Simulation summary

At the DFT-r2SCAN level, the (100) surface of CsRbSb2S4 (C2) (15.8 Å film) shows a γ$_{surf}$ of 0.18 J/m².

According to DFT (LDA), the monoclinic AgCl$_{3}$Mg (110) surface (P2$_{1}$/m, #11) (13.1 Å thin film) (remark: doubtful: it includes the strain energy of another functional's geometry) has a γ$_{surf}$ of 0.28 J/m².

At the DFT-r2SCAN level, Pb substituting for Sb (Pb$_{\mathrm{Sb}}$) in trigonal AuHf$_{3}$Sb$_{2}$Zr$_{3}$ (P31m, #157) (1 of 6 replaced) shows a mean density of states in a window of roughly ±0.4 eV centred on E$_{F}$ of 0.599 states/eV per atom.

At the DFT-HSE06 level, the tetragonal ordered In$_{0.8}$Al$_{0.2}$P$_{0.8}$Sb$_{0.2}$ (100) surface (I-4m2, #119) (8.4 Å thin film) shows a theoretical lowest direct band-gap energy E$_{dir}$ of 1.345 eV.

According to MGGAC, the ThCr2Si2-type As$_{2}$Rh$_{2}$Sr (100) surface (4.0 Å thin film) has a mean density of states in a window of roughly ±0.2 eV centred on E$_{F}$ of 1.016 states/eV per atom.

At the DFT-r2SCAN level, Co substituting for Ir (next to 4 Ir and 4 Ni) in La2Ir5Ni5 (Pmmm) (1 in 10) shows a lattice parameter a of 4.017 Å, a b-axis lattice constant of 5.277 Å, a lattice parameter c of 8.829 Å, an average of the 8 shortest interatomic distances from the doping site of 2.502 Å and a lattice volume change on a per-atom basis of -1.333 %.

According to vdW-DF, the (110) surface of PdNi3B2 (Fmm2) (3.7 Å film) (remark: doubtful: it includes the strain energy of another functional's geometry) has a γ$_{surf}$ of 1.50 J/m².

According to DFT-PBEsol, tetragonal MgNiSc (P4/mmm, #123) has a bulk modulus B of 70 GPa.

At the GLLB-SC level, monoclinic BaSSe (P2$_{1}$/m, #11) shows a theoretical bandgap energy of 2.12 eV.

At the BEEF-vdW level, a neutral vacancy on the Pd sublattice (V$_{\mathrm{Pd}}$) (next to 12 Au) in monoclinic Au$_{7}$Pd$_{3}$ (C2/m, #12) (supercell of 30 atoms, under gold-rich conditions) (remark: doubtful: it includes the strain energy of another functional's geometry) shows a ΔE$_{f}$ of 0.37 eV.

At the DFT-PBEsol level, a neutral vacancy on the Ni sublattice (V$_{\mathrm{Ni}}$) in trigonal Ge$_{2}$LaNi$_{2}$Zr (P-3m1, #164) (24-atom simulation cell) shows a mean density of states in a window of roughly ±0.4 eV centred on E$_{F}$ of 0.605 states/eV per atom.

At the DFT-r2SCAN level, a neutral O vacancy (3-fold site) in MgCoCuO4 (Imma) (28-atom cell) (remark: doubtful) shows an average outward displacement of the defect's nearest neighbors of 0.389 Å and a greatest distance moved by any host atom of 1.024 Å.

At the OFR2 level, a neutral N interstitial in La9In3C2 (P-3m1) (28-atom cell) shows a mean density of states in a window of roughly ±0.4 eV centred on E$_{F}$ of 0.698 states/eV per atom.

According to BLYP, orthorhombic Al$_{2}$Se$_{3}$ (Imm2, #44) has a theoretical bandgap energy of 1.59 eV. Measurements on Al2Se3 (wurtzite, P63mc) find a band gap of 3.1 eV (298 K).

At the SevenNet-l3i5 (machine-learned potential) level, trigonal ordered In$_{0.5}$Al$_{0.5}$As$_{0.5}$Sb$_{0.5}$ (P3m1, #156) shows a cell volume per atom of 29.9 A^3/atom.

At the DFT (LDA) level, a neutral Cs vacancy in CsH6AsC2Se2 (C2/c) (48-atom cell, from the pure elements) (remark: doubtful: it includes the strain energy of another functional's geometry) shows a ΔE$_{f}$ of 4.08 eV.